DFT results

| compound | space group | system | theory | remark | result |
|---|---|---|---|---|---|
| 2H-AlN | - | Li–Ti defect pair (Li_Al–Ti_Al), charge +1, spin 1, about C1 symmetry, nucleus: N with 3 Al at 1.89 to 1.90 Å and 1 Li at 2.28 Å, 3.45 Å from the atom with the most spin | PBEsol on HSE06 geometries | the ground state is unsure | isotropic ¹⁴N hyperfine coupling a 6.46 MHz; axial ¹⁴N hyperfine coupling b (A∥ = a + 2b) 12.4 MHz; quadrupole coupling eQVzz/h of ¹⁴N 3.82 MHz; net spin on the atom (in its Voronoi cell) 0.550 electrons |
| wurtzite GaN | P63mc | Ca on Ga's site next to Ge on Ga's site, charge +1, spin 1/2, about C1 symmetry, nucleus: N with 3 Ga at 1.96 to 1.98 Å and 1 Ca at 2.25 Å, with the most spin | r2SCAN on HSE06 geometries | in a test radical the isotropic part was over 25% off the all-electron value | isotropic ¹⁴N hyperfine coupling a 44.0 MHz; axial ¹⁴N hyperfine coupling b (A∥ = a + 2b) 30.9 MHz |